LiHS [Ama2, #40] | r²SCAN | energy of formation -0.87 eV per atom [lab value: LiHS (phase not stated): formation enthalpy -60.1 kcal/mol, or -0.869 eV/atom (298 K)]
LiZnPS4 [P-42c, #112] | r²SCAN+rVV10 | energy of formation -0.78 eV per atom
RbNa2Au2 [I4/mmm] | r²SCAN | energy of formation -0.29 eV per atom
Bi2I3Cl3 [Fdd2, #43] | LDA | energy of formation -0.77 eV per atom
MnTiO4 [I41md, #109] | GGA-PBE | energy of formation -2.32 eV per atom
NbBrF8 [C2, #5] | r²SCAN+rVV10 | energy of formation -2.39 eV per atom
YF3 [Pm-3m, #221] | GGA-PBE | energy of formation -4.11 eV per atom [lab value: YF3 (YF3 type, Pnma): formation enthalpy -1720 kJ/mol]
Rb2SmScTe4 [R-3m, #166] | r²SCAN+rVV10 | energy of formation -1.54 eV per atom
vaterite-type YBO3 [C2/c, #15] | r²SCAN0 | energy of formation -3.45 eV per atom
Nb7Ir6B7 [P-6] | GGA-PBE | energy of formation -0.64 eV per atom
MgNiPtO4 [Imma] | r²SCAN+U | energy of formation -1.54 eV per atom
LiMn6Bi6 [P-62m, #189] | r²SCAN | energy of formation -0.07 eV per atom